Formula  Space group  System  Method  Remark  Shortest Cl-B distance [Å]
NbB₂  P6/mmm, #191  Clᵢ defect, another low site, Cl next to 2 B, 1.11 Å from the nearest ideal B site  r2SCAN  the real crystal is probably full of vacancies, unlike this ideal one  1.69